Li1 O6 Pb2 Sc1 [R3] by DFT-PBEsol (remark: doubtful) -> static k value 18.4
Ag2 Cu1 Fr3 P2 [C2/m] by DFT-PBEsol (remark: doubtful) -> static k value 13.7
GaAlBP3 [Cm] by DFT-PBEsol (remark: doubtful) -> static k value 11.6
Br2 C1 O1 S1 [P2_1/c] by r2SCAN+D3(BJ) -> static k value 4.2
LiBiO3 (lithium bismuthate) [R3c], on the lattice of LiNbO3 by DFT-PBEsol (remark: doubtful) -> static k value 15.2
Ca2 O6 Sr1 U1 [R-3] by DFT-r2SCAN -> static k value 11.7
I4 K1 La1 [P4/mmm] by DFT-PBEsol -> static k value 11.8
Li1 O6 Sc1 Sn2 [R3] by DFT-PBEsol -> static k value 14.4
Br2 I2 Li2 Zn1 [P1] by DFT-PBEsol -> static k value 5.5
MgBeZn2Se4 [I-42m] by DFT-PBEsol -> static k value 9.1
In2 O6 Pb1 Sn1 [R-3] by DFT-PBEsol -> static k value 19.2
Mg1 Na1 Sb1 [P4/nmm] by DFT-PBEsol (remark: doubtful) -> static k value 17.4
La2Si2O7 (lanthanum disilicate) [P2_1] by DFT-r2SCAN -> static k value 46.9
Ga2AlPAs2 [Imm2], -3% biaxial strain in the (010) plane, other dimensions held by DFT-PBEsol (remark: doubtful) -> static k value 12.7
Ge1 O6 Sc1 Ta1 [P4_2nm] by DFT-PBEsol -> static k value 24.8
AlSiO3 [P-31m] by DFT-PBEsol -> static k value 7.2